GaBNAs in P-6m2 (at 1 GPa) was studied in HSE06+D3(BJ), where its calculated E_g (direct) equals 0.526 eV.